When monoclinic LaN3NbZr (P2_1/m) is calculated with r²SCAN, the unscreened Drude plasma energy is 2.62 eV, the lowest principal unscreened plasma frequency is 1.78 eV, the energy of the lowest plasmon mode is 13.72 eV, the percentage of solar radiation absorbed by an opaque slab is 59 %, the visible transmittance T_vis at a film thickness of 10 nm is 42 % and the spectral width of the hyperbolic regime is 0.00 eV.

We ran r²SCAN+rVV10 on tetragonal BiCa2Sb2 (P4/mbm) and found that its unscreened Drude plasma energy is 3.12 eV, its lowest principal unscreened plasma frequency is 2.57 eV, its energy of the lowest plasmon mode is 1.48 eV, its photon-energy span of the clear window above the plasmon is 0.00 eV, its −Re(ε)/Im(ε) at a wavelength of 633 nm is 0.22 and its percentage of solar radiation absorbed by an opaque slab is 44 %.

When monoclinic Ga2Sn4Sr3 (C2/m) is calculated with r²SCAN, the unscreened Drude plasma energy is 1.66 eV, the lowest principal unscreened plasma frequency is 0.95 eV, the energy of the lowest plasmon mode is 12.10 eV, the percentage of solar radiation absorbed by an opaque slab is 48 %, the visible transmittance T_vis at a film thickness of 10 nm is 19 % and the spectral width of the hyperbolic regime is 0.00 eV.

When BaCuGe2 (R-3m) is calculated with r²SCAN, the unscreened Drude plasma energy is 4.14 eV, the lowest principal unscreened plasma frequency is 3.41 eV, the energy of the lowest plasmon mode is 12.09 eV, the percentage of solar radiation absorbed by an opaque slab is 48 %, the visible transmittance T_vis at a film thickness of 10 nm is 27 % and the spectral width of the hyperbolic regime is 0.00 eV.